Simulation summary

Calculations on rhombohedral Bi$_2$FeGaO$_6$ (R3) with DFT (r2SCAN) yield a density ρ of 8.58 g/cc and a cohesive energy of the solid of 4.46 eV/atom.
With DFT (r2SCAN), we obtain for monoclinic NiCo$_2$S$_4$ (nickel cobalt sulfide) (C2/m) a density ρ of 4.98 g/cc, a decomposition energy (negative if stable) of 71 meV atom⁻¹, a cohesive energy of the solid of 4.17 eV/atom and an electronic DOS g(E$_F$) of 0.06 per eV per atom.